Computed values

Compound  Symmetry  Theory  Result
Co12Hf2Si7  P-6  r²SCAN  mean Bader basin volume (Hf) 12.9 Å³; mean Bader basin volume (Co) 11.9 Å³; mean Bader basin volume (Si) 11.3 Å³
IrEuGeH  P4/nmm  r²SCAN  site moments (Eu) 6.51 μB; site moments (Ir) -0.03 μB
Ni14VMg  P4/mmm  r²SCAN  nearest neighbours (Ni–Ni) 2.44 Å; nearest neighbours (Mg–Ni) 2.49 Å; nearest neighbours (V–Ni) 2.49 Å
MnPt12Sn3  P4/mmm  r²SCAN  plasma frequency 2.54 eV; rms Fermi velocity 2.83 ×10⁵ m/s; resistivity times mean free path 24.2 ×10⁻¹⁶ Ω m²; lowest plasma frequency 1.45 eV; highest plasma frequency 2.94 eV; resistivity times mean free path along best axis 18.9 ×10⁻¹⁶ Ω m²
Ni2Fe3  P4/mmm  r²SCAN  density 8.36 g/cm³
ordered NiGe0.25Si0.75  Pm  r²SCAN  permittivity at 633 nm (ε1) 7.2; permittivity at 633 nm (ε2) 22
SnRuLa3  Pm  r²SCAN  electrons per atom (filled shells, Sn 5s) 1.4; band centre from the Fermi level (filled shells, Sn 5s) -7.05 eV; electrons per atom (filled shells, Sn 5p) 3.0; band centre from the Fermi level (filled shells, Sn 5p) -1.66 eV
Al2HgTeSe3  P1  HSE  calculated band gap 2.18 eV
SnInSr2O6  P2_1/c  r²SCAN  volume 13.8 Å³ per atom
AuPd5Sc4  C2/m  r²SCAN  reflectance (450 nm) 37 %; reflectance (550 nm) 46 %; reflectance (633 nm) 46 %; reflectance (650 nm) 48 %
BiBaIO6  P312  r²SCAN  energy above hull 32 meV/atom; cohesive energy 3.82 eV/atom; density 6.01 g/cm³; formation energy with spin-orbit coupling -1.243 eV/atom
Co4MnHf  F-43m  r²SCAN  states at the Fermi level per eV per atom of its element (Hf 5d) 0.57; states at the Fermi level per eV per atom of its element (Mn 3d) 0.36; states at the Fermi level per eV per atom of its element (Co 3d) 1.23
Bi2Mn2Ba2O  P6_3/mmc  HSE  calculated band gap 1.24 eV
GdBa2O4  I4/mmm  r²SCAN  mean Bader charge (Ba) 1.55 e; mean Bader charge (Gd) 2.11 e; mean Bader charge (O) -1.30 e
C9H10BF3N3P  P2_1  r²SCAN+rVV10 shifted to the HSE06 gap  refractive index at 589 nm (at 40° from c) 1.66; refractive index at 589 nm (along b) 1.75; refractive index at 589 nm (at 44° from a) 1.91
Pa3Sr5O12  P-62m  r²SCAN  nearest neighbours (Pa–O) 2.14 Å; nearest neighbours (Sr–O) 2.46 Å
In3Ir2Y2  C2/m  r²SCAN  permittivity at 633 nm (ε1) 1.9; permittivity at 633 nm (ε2) 14
Cr2MnBiO8  Cmmm  r²SCAN+U  states at the Fermi level 0.18 per eV per atom
Zn3AgTi2  P4/mmm  r²SCAN  unscreened plasma energy of free electrons 4.39 eV; least unscreened plasma energy over polarisations 3.03 eV; lowest plasmon 13.79 eV; plasmonic quality −ε1/ε2 at 633 nm 0.27; sunlight absorbed by an opaque piece 41 %; daylight through a 10 nm film 28 %
Ba5SiO4Cl6  C2/c  r²SCAN  electron mass (at 11° from [10−1]) 0.56 m_e; electron mass (along b) 0.71 m_e; electron mass (along [101]) 0.71 m_e
BaPd5In2  Immm  r²SCAN  unscreened plasma energy of free electrons 4.00 eV; least unscreened plasma energy over polarisations 3.38 eV; plasmonic quality −ε1/ε2 at 633 nm 0.19; sunlight absorbed by an opaque piece 40 %; daylight through a 10 nm film 24 %; width of hyperbolic range 0.00 eV
TiCeO3Cl  C2/m  r²SCAN+U  nearest neighbours (Ti–O) 1.86 Å; nearest neighbours (Ce–O) 2.25 Å; nearest neighbours (Ce–Cl) 3.03 Å
Pd3NiTi2HfAs4  Pm  r²SCAN  mean Bader basin volume (Hf) 13.5 Å³; mean Bader basin volume (Ti) 10.4 Å³; mean Bader basin volume (Ni) 12.9 Å³; mean Bader basin volume (Pd) 18.0 Å³; mean Bader basin volume (As) 20.2 Å³
Al4ZnCa3  Pmmn  r²SCAN  nearest neighbours (Zn–Al) 2.58 Å; nearest neighbours (Ca–Zn) 2.91 Å